gas-phase DEA reaction WSF2 + e⁻ → WF2 + S⁻ by ωB97M-V//ωB97X-D3(BJ) (remark: not checked against measurements; unsure, as CCSD(T) disagrees; a ground state's spin is unsure) => thermochemical onset at 0 K 2.97 eV
gas-phase dissociative ionization e⁻ + CH3CF=CH2 → CH2=CF⁺ + CH3 + 2 e⁻, parent molecule: 2-fluoropropene by CCSD(T)//ωB97X-D3(BJ) => thermochemical onset at 0 K 13.34 eV
gas-phase DEA reaction ZnHBr + e⁻ → ZnBr + H⁻ by CCSD(T)//ωB97X-D3(BJ) (remark: not checked against measurements) => thermochemical onset at 0 K 2.65 eV
the gas-phase ion-pair formation e⁻ + InH3(CO) → InH3⁻ + CO⁺ + e⁻ by PBE0-D3(BJ)//ωB97X-D3(BJ) (remark: not checked against measurements) => thermochemical onset at 0 K 13.65 eV
electron-induced loss of a singly charged hydrogen cation from gas-phase GaHF leaving neutral GaF and 2 free electrons by r2SCAN-D4//ωB97X-D3(BJ) (remark: not checked against measurements) => thermochemical onset at 0 K 14.61 eV
F⁻ + PbOF⁺ ion-pair channel of gas-phase PbOF2 under electron impact by r2SCAN-D4//ωB97X-D3(BJ) (remark: not checked against measurements; a ground state's spin is unsure) => thermochemical onset at 0 K 8.94 eV
electron-induced loss of a singly charged iodine cation from gas-phase SiCl2I2 leaving neutral SiCl2I and 2 free electrons by CCSD(T)//ωB97X-D3(BJ) (remark: not checked against measurements) => thermochemical onset at 0 K 13.20 eV
the gas-phase dissociative ionization e⁻ + WO2Cl2 → WOCl2⁺ + O + 2 e⁻ by B2GP-PLYP-D3(BJ)//ωB97X-D3(BJ) (remark: not checked against measurements) => thermochemical onset at 0 K 15.88 eV
gas-phase dissociative ionization e⁻ + SiH3(dmp) → SiH3 + dmp⁺ (rearranged) + 2 e⁻, dmp: 3-dimethylaminopropyl by r2SCAN-D4//ωB97X-D3(BJ) (remark: not checked against measurements) => thermochemical onset at 0 K 8.44 eV
the gas-phase dissociative ionization e⁻ + MoHF → MoH⁺ + F + 2 e⁻ by r2SCAN-D4//ωB97X-D3(BJ) (remark: not checked against measurements) => thermochemical onset at 0 K 12.97 eV
gas-phase dissociative electron attachment e⁻ + InMe(OMe) → In(OMe) + CH3⁻ by PBE0-D3(BJ)//ωB97X-D3(BJ) (remark: not checked against measurements) => thermochemical onset at 0 K 0.75 eV
gas-phase dissociative electron attachment e⁻ + c-C4H6F2 → C4H6F⁻ (SMILES F[C]1CCC1) + F, parent molecule: 1,1-difluorocyclobutane by CCSD(T)//ωB97X-D3(BJ) (remark: not checked against measurements) => thermochemical onset at 0 K 4.84 eV